Computed values

## VWP2 [P-3m1]
DFT-r2SCAN results
L* (CIELAB colour): 77
redness (a*): -1
b* (CIELAB color): 4
metric chroma C*ab: 4

## BaSr2GeO [P4/mmm]
r2SCAN+rVV10 results
L* (CIELAB colour): 67
redness (a*): 0.00
b* (CIELAB color): -1
metric chroma C*ab: 1

## CoPtP [F-43m]
DFT-r2SCAN results
L* (CIELAB colour): 79
redness (a*): 0.00
b* (CIELAB color): 3
metric chroma C*ab: 3

## TiCoIrGa [F-43m]
DFT-r2SCAN results
L* (CIELAB colour): 74
redness (a*): -2
b* (CIELAB color): -6
metric chroma C*ab: 6